{"compound": "[Ce(H2PO2)(H2O)7]²⁺(aq)", "system": "dodecahedral, doublet, ligand bound by 1 O; ligand, in any protonation state: hypophosphite", "method": "B3LYP-D4/C-PCM with 12 explicit outer waters", "mean coordination bond length ⟨Ce–O_lig⟩ [Å]": 2.430, "average Ce–Ow bond distance [Å]": 2.598, "number of solute–outer water hydrogen bonds with the solute as donor": 11, "number of hydrogen bonds donated to the solute by outer-shell water molecules": 5}